Q: What does DFT (r2SCAN) give for YMoGe [Pnma]?
A: The mean Y Bader volume is 15.4 Å³, the mean Mo Bader volume is 20.6 Å³ and the mean Ge Bader volume is 23.4 Å³.

Q: What does DFT (r2SCAN) give for Ba1 Ga2 O8 Si2 [P2₁/c]?
A: The occupation n_3p per Si atom is 0.9, the occupied Si 3p band centre relative to the VBM is -3.52 eV, the occupation n_2p per O atom is 5.1 and the occupied O 2p band centre relative to the VBM is -2.07 eV.

Task: estimate the DFT (r2SCAN) result for B2 Eu1 Ge1 O6 [R-3].
Answer: energy above the ground-state hull 46 meV/atom, energy of cohesion 6.10 eV per atom and ρ 5.26 g/cm³

Task: estimate the DFT (r2SCAN) result for Cu1 Pd1 Pt2 [P4/mmm].
Answer: unscreened plasma frequency 6.74 eV, Fermi-surface rms average of vF 4.19 ×10⁵ m/s, ρ0 × λ 5.66 ×10⁻¹⁶ Ω m², smallest intraband plasma frequency 5.95 eV, ħω_p (max) 7.10 eV and best-axis ρλ 5.16 ×10⁻¹⁶ Ω m²

Q: What does r²SCAN+rVV10 give for C₂₂H₂₈Cd₂Cl₂N₄O₆ [P-1]?
A: The C11 is 16.2 GPa, the C12 is 5.2 GPa, the C13 is 8.8 GPa, the C22 is 25.4 GPa, the C23 is 9.6 GPa and the C33 is 28.6 GPa.

Task: estimate the DFT (r2SCAN) result for YbP5 [P21].
Answer: saturation magnetic polarisation Js 0.001 T and Fermi-level spin polarization 30 %

Q: What does r²SCAN+rVV10 give for Cl10 Rb1 Re3 [C2/m]?
A: The mean Rb Bader volume is 26.8 Å³, the mean Re Bader volume is 13.3 Å³ and the mean Cl Bader volume is 28.1 Å³.

Q: What does DFT (r2SCAN) give for Co1 Ti4 Zr1 [C2/m]?
A: The average cobalt spin moment with its induced spin polarisation included is 0.92 μ_B.

Task: estimate the DFT (r2SCAN) result for Co2 Mo1 Rh1 [Amm2].
Answer: rhodium electric field gradient (Vzz) 3.16 ×10²¹ V/m² and asymmetry parameter of the electric field gradient at Rh 0.75

Task: estimate the DFT (r2SCAN) result for stronalsite (Na₂SrAl₄Si₄O₁₆).
Answer: bulk modulus −V(∂P/∂V) 68.1 GPa

Task: estimate the DFT (r2SCAN) result for Al1 O6 Pt1 Te1 [P4₂nm].
Answer: color coordinate L* 39, redness (a*) 3, CIE b* -12 and C* (CIELAB color) 12

Q: What does DFT (r2SCAN) give for Cu1 Zn1 Zr4 [P4/mmm]?
A: The real relative permittivity (n² − k²) at 633 nm is -0.69 and the imaginary part of the dielectric function at 633 nm is 22.

Q: What does DFT (r2SCAN) give for SrLaPd4Ge4 [P4/mmm]?
A: The first-neighbor distance r(Ge–Ge) is 2.53 Å, the nearest-neighbour bond length d(Pd–Ge) is 2.53 Å, the nearest-neighbour bond length d(La–Ge) is 3.35 Å and the nearest-neighbour bond length d(Sr–Ge) is 3.37 Å.

Task: estimate the DFT (r2SCAN) result for B1 Co1 In1 Rh2 [P4/mmm].
Answer: unscreened free-carrier plasma energy ħω_p 2.69 eV, ħω of the lowest plasmon 15.16 eV, −ε1/ε2 at 633 nm 0.09, solar absorptance αs (opaque) 45 %, visible transmittance T_vis at a film thickness of 10 nm 22 % and average interband ε₂ between 800 and 2500 nm 28

Task: estimate the hybrid DFT (HSE06) result for tin(II) metaphosphate (SnP₂O₆) [Pbca].
Answer: computed minimum vertical gap between the valence and conduction bands 4.87 eV, computed band gap with SOC 4.85 eV and computed SOC-corrected minimum direct gap 4.85 eV

Task: estimate the DFT (r2SCAN) result for Sb1 Ta1 Ti2 [Ama2].
Answer: size of the Sb NMR quadrupolar coupling CQ 7.63 MHz and maximum antimony nuclear quadrupole resonance (NQR) frequency 2.29 MHz